Calculated properties

With HSE06-D3(BJ)//r2SCAN+rVV10, we obtain for the reaction O-H* + Ru(chd)(CO)3 → O-Ru(CO)3(chd·H)* (Ru(chd)(CO)3 = tricarbonyl(1,3-cyclohexadiene)ruthenium) at a full inhibitor layer of acetic acid (bound by AcOH + OH* → C2H3O2* + H2O; 3.4 per nm²), less one molecule per cell, on amorphous SiO2 film surface with an areal OH density of 4.1/nm² (surface cell area 1.45 nm²) (remark: not checked against measurements; an unconfirmed saddle; one patch of a glass that a learned potential made; the slab has a lower form) an ETS relative to the separated reactants of 0.91 eV, an activation barrier from the adsorbed state of 1.60 eV and a transition-state energy difference between the inhibited and uninhibited surfaces (inhibited − uninhibited, each at its best site) of 1.04 eV.

Calculations on the reaction [C2H5O]* + Mo(PhEt)2 → [C2H5O]Mo(PhEt)* + PhEt (Mo(PhEt)2 = bis(ethylbenzene)molybdenum) at a full inhibitor layer of ethanol (bound by EtOH → C2H5O* + ½ H2; 6.7 per nm²) on clean W(110) surface (surface cell area 1.48 nm²) with rev-vdW-DF2//r2SCAN+rVV10 (remark: not checked against measurements; from a constrained structure, not a true saddle; its electronic state is in doubt) yield an ETS relative to the separated reactants of 5.36 eV and an activation barrier from the adsorbed state of 5.99 eV.

With r2SCAN+rVV10, we obtain for the reaction [C5H7O2]* + HfCp2Cl2 → Cl* + [C5H7O2]Hf(C5H5)2Cl* (HfCp2Cl2 = dichlorobis(cyclopentadienyl)hafnium) at a full inhibitor layer of acetylacetone (enol) (bound by Hacac → C5H7O2* + ½ H2; 2.5 per nm²) on clean Ru(0001) surface (surface cell area 1.57 nm²) (remark: not checked against measurements; an unconfirmed saddle) an ETS relative to the separated reactants of 0.03 eV and an activation barrier from the adsorbed state of 0.99 eV.

Calculations on the reaction [C4H10O3Si]H* + RuO4 → [C4H10O3Si]ORuO2(OH)* at a full inhibitor layer of butyltrihydroxysilane (bound by Si(nBu)(OH)3 + NH2* → SiC4H11O3* + NH3; 3.4 per nm²), less one molecule per cell, on amorphous Si3N4 surface with 4.3 NH2 nm⁻² and 4.3 NH nm⁻² (surface cell area 1.16 nm²) with optB88-vdW//r2SCAN+rVV10 (remark: not checked against measurements; its edge-sharing tetrahedra may be unusually reactive; one patch of a glass that a learned potential made; the reference layer relaxed to a lower form; the slab has a lower form) yield an ETS relative to the separated reactants of 0.42 eV, an activation barrier from the adsorbed state of 1.37 eV and a reaction energy from the separated reactants to the adsorbed products of -0.93 eV.

With ωB97M-V//r2SCAN+rVV10, we obtain for the reaction PCl3 → PCl2* + Cl* on amorphous Al2O3 with 7.2 OH per nm² (1.11 nm² cell) (remark: r2SCAN+rVV10 missed its lab check on barriers; a lower path may exist; one patch of a glass that a learned potential made; the slab has a lower form) an ETS relative to the separated reactants of 0.47 eV.

Calculations on the reaction HfCl4 → HfCl3* + Cl* at a full inhibitor layer of butylphosphonic acid (bound by BuPO3H2 + OH* → PC4H10O3* + H2O; 3.3 per nm²) on amorphous HfO2 film surface with an areal OH density of 6.7/nm² (surface cell area 1.19 nm²) with optB88-vdW//r2SCAN+rVV10 (remark: not checked against measurements; a lower path may exist; one patch of a glass that a learned potential made; the top may be a constrained point on the way into the layer) yield an ETS relative to the separated reactants of -0.43 eV and a transition-state energy difference between the inhibited and uninhibited surfaces (inhibited − uninhibited, each at its best site) of 1.57 eV.